First-principles data

hydroxylated α-Al2O3(0001) surface with 5.1 terminal and 5.1 bridging OH groups per nm², surface O atom (bonded to 3 Al; 2.4 Å below the adsorbate-free surface's top heavy atom) beside reacted aniline (turned into C6H8N (with H from the slab, with no bond to the surface)), coverage 0.73 per nm²
functional: HSE06 ΔSCF on r2SCAN+rVV10 geometries
remark: other products may be lower
EB(O 1s) (adsorbate-free surface E_vac = 0, calibrated to one experimental line): 535.91 eV
O 1s chemical shift referenced to the substrate's own O 1s line: -0.57 eV

hydroxylated (-111) surface of monoclinic HfO2 (2.3 terminal OH/nm², 2.3 bridging OH/nm², 2.3 H2O/nm²), O atom (bonded to C, and to Hf of the surface) of intact adsorbed acetic acid, coverage 0.76 per nm²
functional: PBEsol ΔSCF on r2SCAN+rVV10 geometries
remark: its lab check passed, but had no case like this; at best metastable, as a reacted form is lower
EB(O 1s) (adsorbate-free surface E_vac = 0, calibrated to one experimental line): 537.45 eV
O 1s chemical shift referenced to the substrate's own O 1s line: 2.56 eV

dehydrated a-SiO2 surface carrying free OH groups (1.4 per nm²) alongside strained, exposed Si atoms, surface O atom (bonded to 2 Si, and to Ta of the adsorbate; 0.3 Å below the adsorbate-free surface's top heavy atom) beside intact adsorbed Ta(NMe2)5, coverage 0.69 per nm²
functional: PBEsol ΔSCF on r2SCAN+rVV10 geometries
remark: its lab check passed, but had no case like this; one small patch, and a learned potential made the glass; the surface is metastable, as it has a lower form; at best metastable, as a reacted form is lower
EB(O 1s) (adsorbate-free surface E_vac = 0, calibrated to one experimental line): 537.45 eV
O 1s chemical shift referenced to the substrate's own O 1s line: -0.72 eV